| formula | symmetry | functional | result |
|---|---|---|---|
| UIBr$_{3}$ | C2/m | r²SCAN+rVV10 | electron mass within layers 4.4 m_e; electron density of states mass 5.2 m_e; effective density of conduction states at 300 K 3e+20 per cm³; distance to the next conduction band of its spin 0.11 eV; hole mass 15 m_e; hole mass within layers 10 m_e |
| CaZnSnO$_{4}$ | Imma | r2SCAN | field gradient Vzz (Ca) -0.39 ×10²¹ V/m²; field gradient's asymmetry (Ca) 0.26; quadrupole coupling size (Ca) 0.383 MHz; highest NQR line (Ca) 0.081 MHz; field gradient Vzz (Zn) 5.57 ×10²¹ V/m²; field gradient's asymmetry (Zn) 0.53 |
| YAlSn$_{2}$ | P4/mmm | r2SCAN | mean Bader basin volume (Y) 16.5 Å³; mean Bader basin volume (Al) 21.1 Å³; mean Bader basin volume (Sn) 28.6 Å³ |
| Lu5GaS9 | P-1 | r²SCAN+SOC | valence split off energy 0.098 eV; valence spin splitting 0.00 meV; valence spin splitting coefficient α 0.00 eV Å; conduction spin splitting 0.00 meV; conduction spin splitting coefficient α 0.00 eV Å |
| CaTiIr2Ga | I-4m2 | r2SCAN | formation energy -0.75 eV per atom |
| WTeO$_{6}$ | R-3 | r2SCAN | elastic constant (C15) 3.5 GPa |
| Sr4RhCuZn2 | P-6m2 | r²SCAN+rVV10 | reflectance (450 nm) 53 %; reflectance (550 nm) 56 %; reflectance (633 nm) 59 %; reflectance (650 nm) 61 % |
| C$_{9}$H$_{11}$N$_{3}$O$_{2}$S | P-1 | r²SCAN+rVV10 shifted to the HSE06 gap | refractive index at long wavelengths 1.93; electronic permittivity 3.72; refractive index at 589 nm 2.06; birefringence at long wavelengths 0.728; birefringence at 589 nm 0.961; onset of direct absorption at 1 per μm 2.95 eV |
| C$_{18}$H$_{20}$N$_{4}$O$_{8}$ | P-1 | r²SCAN+rVV10 | electron density of states mass 6.0 m_e; effective density of conduction states at 300 K 3.6e+20 per cm³; distance to the next conduction band 0.67 eV; hole mass 5.2 m_e; hole density of states mass 9.9 m_e; effective density of valence states at 300 K 7.8e+20 per cm³ |
| monoclinic potassium chromium trifluoride | - | r²SCAN+SOC | magnetic anisotropy constant 0.015 MJ/m³; magnetic anisotropy energy 0.0069 meV per magnetic atom |
| Y$_{7}$GeS$_{5}$ | Cmcm | r2SCAN | nearest neighbours (Y–S) 2.70 Å; nearest neighbours (Y–Ge) 2.88 Å |
| α-beryllium sulfate | - | r2SCAN | elastic constant (C11) 88.9 GPa; elastic constant (C12) -21.9 GPa; elastic constant (C13) 29.8 GPa; elastic constant (C33) 103 GPa; elastic constant (C44) 39.4 GPa; elastic constant (C66) 35.4 GPa |
| La$_{3}$HfSb$_{5}$ | P6$_{3}$/mcm | r²SCAN+rVV10 | volume 28.3 Å³ per atom |
| Mg$_{2}$ZrRh$_{4}$Ge | P4/mmm | r2SCAN | electrons per atom (filled shells, Zr 4d) 3.0; band centre from the Fermi level (filled shells, Zr 4d) -3.36 eV; electrons per atom (filled shells, Rh 4d) 8.6; band centre from the Fermi level (filled shells, Rh 4d) -3.02 eV; electrons per atom (filled shells, Ge 4s) 1.4; band centre from the Fermi level (filled shells, Ge 4s) -10.04 eV |
| K3Ca2RuO6 | C2/m | r2SCAN | mean electron effective mass 11.00 electron masses |
| PrScTeO$_{6}$ | P-31c | r2SCAN | distance to the next valence band 0.04 eV |